compound & space group & case & functional & remark & min. optical phonon freq. at Γ (imag. as negative) [cm⁻¹] \\
\hline
CoNi3 & Pm-3m, no. 221 & same cell size and shape as Ni3Sn & PET-OMat-S (machine-learned potential) & - & 128.3 \\
SnSe (tin(II) selenide) & P3m1, no. 156 & +2.4% biaxial strain in (0001), no Poisson relaxation & LDA & doubtful: it relaxed to a cell whose proportions differ from the given one's by over 8% & 134.2 \\
2H-vanadium(IV) selenide & - & - & rVV10 & - & 21.74 \\
Ga6InAs5Sb2 & Imm2, no. 44 & under biaxial strain of -2% in the (001) plane & r2SCAN & - & 31.96 \\